DFT results

DFT (r2SCAN) predicts that VMoGe<sub>3</sub>As (space group Cm, no. 8) has a mean distance d<sub>avg</sub> of the 10 nearest atoms from the As site of 2.718 Å.